Computed values

DFT (r2SCAN) gives Ga substituting for Zn in cubic ordered Cd0.75Zn0.25Se (P-43m, No. 215) (substitution level 1/4) a lattice constant a of 6.044 Å, a mean distance from the doped site to its 4 nearest neighbours of 2.488 Å and a change in volume per atom of 1.309 %.
HSE06@PBE gives a neutral Se monovacancy (next to 2 Bi and 1 Sb) in a sheet of BiSbSe2Te (20-atom supercell) an electron affinity of 4.38 eV.
revPBE+D3(BJ) predicts that the (0 0 1) orthorhombic CaBi2 surface (Cmcm, No. 63) (slab thickness = 6.8 Å) has a density of states within about 0.2 eV of the Fermi level of 0.889 states/eV per atom.
DFT-PBE gives a (0001) film of FeRu3 (about 8 Å thick, with Rh for the outermost Fe) (remark: doubtful) a work function of 5.12 eV.